Simulation summary

According to ωB97M-V/SMD//B3LYP-D4, the first transition state in the aqueous cleavage of the Ge-O bond of Ge(OH)3-OH by F⁻ (3 further explicit waters, etchant at 1 mol/L, associative path; at this point: Ge-F forms) has a Ge-F Wiberg bond order (forming bond) of 0.17. At the harmonic transition-state theory on RPBE//rev-vdW-DF2 level, the reaction Ru(dmpd)2* → Ru(dmpd)* + dmpd* on Ru(0001) precovered with 5.0 O per nm² (1.59 nm² cell, dmpd: 2,4-dimethylpentadienyl) (remark: DFT didn't follow the whole path; may be too fast, as any rise to the separated fragments isn't counted; the reactant is unbound in this method, so this means little) shows a log10 of the forward rate constant in s⁻¹ (200 °C) of 2.7, a log10 of the forward rate constant in s⁻¹ (300 °C) of 4.4 and a log10 of the forward rate constant in s⁻¹ (400 °C) of 5.6. According to r²SCAN+rVV10, the etch step (*Ge)(*GeH)(*Si)Si(OH) + HCl(g) → (*GeH)(*Si)SiCl(OH) + *GeH (HCl breaking the Si-Ge back bond) on Si0.5Ge0.5(100) with coadsorbed OH (on every dimer Si) and H (on every dimer Ge) in an alternating-side pattern along the row (at the Si that starts bonded to O at 1.66, Si at 2.36, Ge at 2.39 and Ge at 2.47 Å, whose 2.39 Å bond breaks, 1.22 nm² cell) (remark: not checked against measurements; one random arrangement of the alloy) has an adsorption energy before reaction (negative if bound) of -0.50 eV and a reaction energy (from the separated reactants to the product) of -0.40 eV. At the r²SCAN+rVV10 on r²SCAN geometries level, one impact of a neutral 50 eV Ar atom on fluorinated monoclinic HfO2(-111), with 18.3 F per nm², after adding 6.1 HF per nm² (incident along the normal, aimed at a point 0.1 Å from the highest Hf atom, on a line that passes 1.11 Å from F 1.6 Å above the top and 1.72 Å from F 1.2 Å above the top, slab at 0 K) (remark: not checked against measurements; a longer run might end differently; one trajectory, not a mean) shows a lasting energy change (of the relaxed slab and whatever left it, at rest, over the untouched slab and the free projectile) of 3.97 eV. At the PBEsol on HSE06 geometries level, the S–Sn complex (S(O)–Sn(Si)) in α-quartz silica (P3_221) (charge -1, spin 1/2, about C1 symmetry, nucleus: Sn with 3 O at 1.98 to 2.01 Å and 1 S at 2.49 Å, part of the defect and with the most spin) shows a net spin on the atom (in its Voronoi cell) of 0.364 electrons. According to ωB97M-V/SMD//B3LYP-D4, the aqueous cleavage of the Si-H bond of SiH-H on an edge of a ten-atom cage cut from silicon and capped with H, as on a (100) face (a cluster model of silicon) by OH⁻ with N(CH3)4⁺ (3 further explicit waters, etchant at 1 mol/L, its parts already together, associative path) (remark: this method missed its lab check) has a Gibbs energy of the reactant complex relative to the separated reactants (25 °C) of 25.0 kJ/mol, a Gibbs energy of the first transition state relative to the separated reactants (Si-O forms, 25 °C) of 42.8 kJ/mol, a Gibbs energy of the first intermediate relative to the separated reactants (adduct, 25 °C) of 9.8 kJ/mol, a Gibbs energy of the second transition state relative to the separated reactants (Si-H breaks, 25 °C) of 51.0 kJ/mol, a Gibbs energy of the second intermediate relative to the separated reactants (with the bond broken and a new group on the center, 25 °C) of 44.7 kJ/mol and a Gibbs energy of the product complex relative to the separated reactants (25 °C) of -59.2 kJ/mol. According to PBEsol on rescaled r²SCAN geometries, cleavage fracture on a (001) plane decorated with Si_Mo substitutional defects in molybdenum disilicide (MoSi2) (I4/mmm) (C11b structure, 2.44 Si per nm² or 1 per 4 primitive cells of the plane, neutral cell, cut between atomic planes 1.33 Å apart, with Si outermost on both sides) (remark: not checked against measurements) has a change in the relaxed work of separation per Si atom (its segregation energy from the crystal to the new surface, negative if it embrittles) of -2.66 eV, a relative change in the relaxed work of separation (from the pure crystal's) of -19.8 % and a relaxed work of separation (both faces together) of 4.23 J/m². At the DD-r²SCAN level, an Ir-on-Zr substitution (Ir(Zr)) in m-zirconia (net spin 4 μB at charge +3 and 3 μB at charge +2) (remark: the spin is unsure) shows a mass-weighted displacement ΔQ between the charge states (+3/+2) of 2.55 amu^½ Å and a largest displacement of an atom between the charge states (+3/+2) of 0.14 Å. According to all-electron r²SCAN ΔSCF on r²SCAN+rVV10 geometries, an O atom (bonded to H and C) of gaseous acetic acid (AcOH) (isolated molecule) has a core-level O 1s binding-energy shift (relative to O bonded to 2 H in gaseous H2O) of 0.26 eV. At the DFT (r2SCAN) level, an In atom (bonded to 5 O; to 4 O without the defect; 2.83 Å from the defect) at interstitial H (charge -1; as a hydroxyl; nearest metals In at 2.6 Å, In at 2.8 Å, In at 2.8 Å, In at 2.8 Å and In at 3.2 Å) in amorphous In-Zn oxide (In:Zn = 2:1) (remark: not checked against measurements; a learned potential made the glass; it may ionize in a larger cell; metals trap two of the electrons, and in HSE06 such forms are almost never as stable as charge +1; includes a lasting rearrangement of the glass; without the cell's charged background, about 0.2 eV higher per unit of positive charge; with the core hole its sign may differ) shows an initial-state In 1s binding-energy shift (relative to its element's mean in the defect-free film) of 0.66 eV and an initial-state In 1s binding-energy shift (relative to the same atom without the defect) of 0.09 eV. According to r²SCAN+rVV10, a zero-bias junction of FE Hf0.5Zr0.5O2(001) (Pca2_1) with Ti-terminated TiN(111) on both sides (8 cation planes thick, ordered alloy, rock-salt TiN strained to fit the film, abrupt single-domain model, polarization counted from cubic fluorite, polarized from bottom to top, with one added H atom between cation planes 4 and 5 from the bottom, one per 79 Å², neutral cell, planes counted from the interface that the polarization points away from) (remark: not checked against measurements; the film became distorted at an interface) has a mean cation Bader charge in cation plane 1 of 2.16 e, a mean cation Bader charge in cation plane 2 of 2.67 e, a mean cation Bader charge in cation plane 3 of 2.67 e, a mean cation Bader charge in cation plane 4 of 2.67 e, a mean cation Bader charge in cation plane 5 of 2.66 e and a mean cation Bader charge in cation plane 6 of 2.61 e. At the DFT (r2SCAN) level, a Ga atom (bonded to 4 O; 2.60 Å from the defect) at interstitial H (charge +1; as a hydroxyl; nearest metals Zn at 2.3 Å, Ga at 2.3 Å, Zn at 2.4 Å, Ga at 2.6 Å and Ga at 2.6 Å) in amorphous Ga-Zn mixed oxide with a molar Ga-to-Zn ratio of 1:1 (remark: such values missed their lab check; a learned potential made the glass) shows a quadrupole coupling C_Q of ⁷¹Ga of -14.9 MHz and a field-gradient asymmetry η of 0.83. According to B3LYP-D4/C-PCM, the GaAs model cluster Ga(OH)2(H2O)-AsH2 at the second transition state of its gallium–arsenic bond scission by HF in aqueous medium (6 further explicit waters, etchant at 1 mol/L, a path on which the metal first binds the new group; at this point: 2 H transfers) has a Ga-As distance (bond to the leaving group) of 2.428 Å and a magnitude of the imaginary frequency of 880 cm-1. According to HISS, an O vacancy with added H near the interface of Al2O3 on GaN(0001) (1.1 Å into the amorphous Al2O3 from interface 1, the Ga face, (0001), of GaN against Al2O3) (remark: one site in one model; includes a wider rearrangement of the stack; a lower structure may be missing; the passivant doesn't stay bonded at the defect; not checked against measurements) has a binding energy (positive if bound) relative to a free H atom (charge +2 before and after) of 1.30 eV and a binding energy (positive if bound) relative to a free H atom (Fermi level at the VBM of GaN) of 4.09 eV. At the LAK on r²SCAN geometries level, bulk SiGe (F-43m) in which 3.12% of the silicon sites are occupied by magnesium (impurity density 7.3×10²⁰ cm⁻³) (ordered alloy, periodic array of neutral dopants, at the undoped r2SCAN lattice, no spin-orbit coupling) (remark: not checked against measurements; its carriers are neither clearly free nor bound) shows a shift of the conduction band edge on doping (aligned at the host's cores) of 0.067 eV, a spectral weight kept by the conduction band edge of 97 %, a share of the conduction band edge on Mg of 0.3 % and a spin splitting of the conduction band edge (minority minus majority) of 0.013 eV. According to binary-encounter-Bethe (BEB) theory on G0W0 levels//ωB97X-D3(BJ), gaseous CdH2 (name: cadmium dihydride) (remark: not checked against measurements) has a total electron-impact ionization cross section at 100 eV of 5.45 Å², a total electron-impact ionization cross section at 200 eV of 4.52 Å², a total electron-impact ionization cross section at 500 eV of 2.82 Å² and a total electron-impact ionization cross section at 1000 eV of 1.77 Å².